First-principles data

Crystal & System & Theory & Remark & log₁₀ of the uptake selectivity ratio, oxidized W over SiO$_2$, at 150 °C & log₁₀ of the uptake selectivity ratio, oxidized W over SiO$_2$, at 250 °C \\
\hline
a-WO$_3$ vs. a-SiO$_2$ substrate pair (the former modeling W native oxide with 4.1 OH/nm², the latter with 4.1 OH/nm²) & initial uptake of HfI4 with no inhibitor, precursor at 10 Pa & transition-state theory on rev-vdW-DF2//r2SCAN+rVV10 (no better than guessing on published processes) & this method missed its lab check on sticking probabilities; first steps on ideal surfaces, not a film's selectivity; one patch of a glass that a learned potential made; the reference surface relaxed to a lower form; the slab has a lower form; this approach missed its lab check on selectivity & -0.1 & -0.7 \\